Computed values

Q: What does r²SCAN+D3(BJ) give for GaInPAs (P3m1, #156) (biaxially strained by +3% in the (0001) plane, cell otherwise fixed)?
A: The energy relative to the unstrained cell is 21.04 meV/atom and the mean in-plane stress, positive in tension is 4.472 GPa.

Q: What does GFN1-xTB (tight binding) give for AlGa3In2N6 (Pm, #6) (+1.5% (001) biaxial strain)?
A: The energy relative to the unstrained cell is 3.337 meV/atom and the mean in-plane stress, positive in tension is 2.446 GPa.

Q: What does MACE-MPA-0 (machine-learned potential) give for Zn2MgO3 (R3, #146) (biaxially strained by +2.4% in the (0001) plane, cell otherwise fixed)?
A: The energy relative to the unstrained cell is 12.16 meV/atom and the mean in-plane stress, positive in tension is 6.145 GPa.

Q: What does GGA-PBEsol give for Ti2WHfO8 (Pm, #6) (-0.5% (001) biaxial strain)?
A: The energy relative to the unstrained cell is 0.563 meV/atom and the mean in-plane stress, positive in tension is -1.361 GPa.

Q: What does MACE-MPA-0 (machine-learned potential) give for D019 AlTi3 (-0.75% (0001) biaxial strain)?
A: The energy relative to the unstrained cell is 1.651 meV/atom and the mean in-plane stress, positive in tension is -2.148 GPa.

Q: What does r²SCAN+rVV10 give for Mo2BiTlO6 (Pmm2, #25) (-1.5% (100) biaxial strain) (remark: doubtful)?
A: The energy relative to the unstrained cell is 7.067 meV/atom.

Task: estimate the PET-OMAD-S+D3(BJ) (machine-learned potential) result for 4H-SiC (P63mc) (-1.2% biaxial strain in the (0001) plane).
Answer: energy relative to the unstrained cell 5.537 meV/atom and mean in-plane stress, positive in tension -7.396 GPa

Task: estimate the GGA-PBEsol result for Nb2AsP (Cc, #9) (biaxially strained by +1.6% in the (001) plane, cell otherwise fixed).
Answer: energy relative to the unstrained cell 11.41 meV/atom and mean in-plane stress, positive in tension 7.059 GPa

Q: What does GGA-PBE give for CrV3O8 (C2/m, #12) (+3% (100) biaxial strain) (remark: doubtful)?
A: The energy relative to the unstrained cell is 16.07 meV/atom.

Q: What does SevenNet-l3i5 (machine-learned potential) give for CoFe7 (Im-3m, #229) (+1% (001) biaxial strain)?
A: The energy relative to the unstrained cell is 1.157 meV/atom and the mean in-plane stress, positive in tension is 1.594 GPa.

Q: What does SevenNet-0 (machine-learned potential) give for PdCrOSe (Pm, #6) (+0.8% [001] uniaxial strain)?
A: The energy relative to the unstrained cell is -1.862 meV/atom and the uniaxial stress, positive in tension is -3.054 GPa.

Q: What does rVV10 give for IrCo3Si4 (R3) (+2% uniaxial strain along [0001])?
A: The energy relative to the unstrained cell is 4.001 meV/atom and the uniaxial stress, positive in tension is 5.303 GPa.

Task: estimate the r²SCAN result for a nanosheet of GaTe (ε_biax = +3% in plane).
Answer: energy relative to the unstrained cell 14.61 meV/atom and mean in-plane stress, positive in tension 2.150 N/m

Task: estimate the MACE-MPA-0 (machine-learned potential) result for NbZrN2 (P4/mmm, #123) (+1% (001) biaxial strain).
Answer: energy relative to the unstrained cell 4.035 meV/atom and mean in-plane stress, positive in tension 5.396 GPa

Task: estimate the r²SCAN result for Sr3Ir2O7 (Ccce) (+1% uniaxial strain along [100]).
Answer: energy relative to the unstrained cell 0.450 meV/atom and uniaxial stress, positive in tension 1.179 GPa

Task: estimate the EAM (force field) result for Ni2CoFe3 (C2/m, #12) (+1% [001] uniaxial strain).
Answer: energy relative to the unstrained cell 0.268 meV/atom and uniaxial stress, positive in tension 0.720 GPa